1. melilite-type Y2Be2GeO7: r2SCAN bulk over shear modulus 1.87, longitudinal sound speed 7.65 km/s, transverse sound speed 4.27 km/s, mean sound speed 4.76 km/s, Debye temperature 639 K, minimum lattice thermal conductivity 1.8 W/(m K)
2. Rb2Cu(SO4)2·6H2O (P21/c): r2SCAN bulk over shear modulus 2.65, longitudinal sound speed 3.94 km/s, transverse sound speed 1.97 km/s, mean sound speed 2.21 km/s, Debye temperature 297 K, minimum lattice thermal conductivity 0.89 W/(m K)
3. LaMoBO6 (P21/c, monoclinic): r2SCAN bulk over shear modulus 2.75, longitudinal sound speed 5.57 km/s, transverse sound speed 2.76 km/s, mean sound speed 3.10 km/s, Debye temperature 393 K, minimum lattice thermal conductivity 1.1 W/(m K)
4. BP (R-3m): r2SCAN bulk over shear modulus 0.99, longitudinal sound speed 11.5 km/s, transverse sound speed 7.57 km/s, mean sound speed 8.29 km/s, Debye temperature 1086 K, minimum lattice thermal conductivity 2.9 W/(m K) [lab value: BP (F-43m): Debye temperature = 985 K]
5. ErTl (Pm-3m, cubic): r2SCAN (remark: metallic, and in good metals electrons carry most of the heat) bulk over shear modulus 3.32, longitudinal sound speed 2.75 km/s, transverse sound speed 1.27 km/s, mean sound speed 1.44 km/s, Debye temperature 144 K, minimum lattice thermal conductivity 0.34 W/(m K)
6. AgZn2Te3 (Cc): r2SCAN+rVV10 (remark: metallic, and in good metals electrons carry most of the heat) bulk over shear modulus 4.67, longitudinal sound speed 3.31 km/s, transverse sound speed 1.35 km/s, mean sound speed 1.53 km/s, Debye temperature 148 K, minimum lattice thermal conductivity 0.36 W/(m K)
7. CsRb2PaO4 (C2/m, monoclinic): r2SCAN bulk over shear modulus 1.61, longitudinal sound speed 3.38 km/s, transverse sound speed 1.97 km/s, mean sound speed 2.19 km/s, Debye temperature 235 K, minimum lattice thermal conductivity 0.53 W/(m K)
8. 10H-zinc(II) sulfide: r2SCAN bulk over shear modulus 2.19, longitudinal sound speed 5.52 km/s, transverse sound speed 2.94 km/s, mean sound speed 3.29 km/s, Debye temperature 363 K, minimum lattice thermal conductivity 0.87 W/(m K) [lab value: ZnS (phase not stated): longitudinal speed of sound = 5.47 km/s, Debye temperature = 315 K (calorimetric, low-temperature limit); ZnS (sphalerite, F-43m): transverse speed of sound = 2.56 km/s (mean value for mineral)]